Simulation summary

isolated slab with 6 metal-atom layers built from bulk ferroelectric Pca21 HfO2 in the (010) orientation, polar axis c, with 2 H2O taken up on each face per 26 Å² cell; r²SCAN+rVV10 (remark: not checked against measurements); effective CN in cation plane 1, numbered from the surface inward and averaged over both faces 6.8; effective CN in cation plane 2, numbered from the surface inward and averaged over both faces 6.8; effective CN in cation plane 3, numbered from the surface inward and averaged over both faces 6.8
isolated slab with 6 metal-atom layers built from bulk ferroelectric Pca21 Hf0.5Zr0.5O2 in the (001) orientation, polar axis c, Hf and Zr in alternate planes, with 1 HCl taken up on each face per 26 Å² cell, faces named by its polarization as cut; r²SCAN+rVV10 (remark: not checked against measurements; the film left that phase as it relaxed, and what it became depends on the search); CN_eff (cation layer 1 from the polarization's positive face) 5.8; CN_eff (cation layer 2 from the polarization's positive face) 6.7; CN_eff (cation layer 3 from the polarization's positive face) 6.8; CN_eff (cation layer 4 from the polarization's positive face) 6.8; CN_eff (cation layer 5 from the polarization's positive face) 6.7; CN_eff (cation layer 6 from the polarization's positive face) 5.8